DFT results

crystal; system; method; remark; result
clean (010)-oriented NiSi surface (Pnma convention, b shorter than a and c); "surface Ni atom (bonded to 4 Si, and to Xe of the adsorbate; 0.1 Å above the adsorbate-free surface's top heavy atom) beside reacted XeF2 (split into Xe (on Ni) and 2 × F (on Si)), adsorption density 0.89 nm⁻²"; RPBE ΔSCF on r2SCAN+rVV10 geometries; "its lab check passed, but had no case like this; the thin slab distorts; the surface is metastable, as it has a lower form; its calibration, in a metal, may not carry over; other products may be lower"; core-level Ni 2p3/2 binding energy (from the Fermi level, calibrated to one measured line) 852.82 eV
clean NiAl(110) surface; "surface Ni atom (bonded to 6 Al and 4 Ni, and to Cl of the adsorbate; 0.1 Å below the adsorbate-free surface's top heavy atom) beside reacted SiMe2Cl2 (split into C2H6ClSi (on Al and Ni) and Cl (on Al and Ni)), adsorption density 1.08 nm⁻²"; RPBE ΔSCF on r2SCAN+rVV10 geometries; "its lab check passed, but had no case like this; other products may be lower"; "core-level Ni 2p3/2 binding energy (from the Fermi level, calibrated to one measured line) 852.50 eV; core-level Ni 2p3/2 binding-energy shift (relative to the substrate's own line) -0.38 eV"
gaseous bis(1-dimethylamino-2-methyl-2-propoxo)nickel (Ni(dmamp)2); Ni atom (bonded to 2 O and 2 N), single molecule in vacuum; r2SCAN ΔSCF on r2SCAN+rVV10 geometries; "its lab check passed, but lacked some of these elements; its calibration, in a metal, may not carry over; functionals disagree widely; less sure for a transition metal in a compound"; core-level Ni 2p3/2 binding energy (from the vacuum level, calibrated to one measured line) 859.00 eV
gaseous bis(1-dimethylamino-2-propoxo)nickel (Ni(dmap)2); Ni atom (bonded to 2 O and 2 N), single molecule in vacuum; RPBE ΔSCF on r2SCAN+rVV10 geometries; "its lab check passed, but lacked some of these elements; its calibration, in a metal, may not carry over; functionals disagree widely; less sure for a transition metal in a compound"; core-level Ni 2p3/2 binding energy (from the vacuum level, calibrated to one measured line) 858.63 eV
Ni(111) (clean surface); -; r2SCAN ΔSCF on r2SCAN+rVV10 geometries; its calibration, in a metal, may not carry over; core-level Ni 2p3/2 binding energy (interior line, in the bulk, from the Fermi level, calibrated to one measured line) 852.14 eV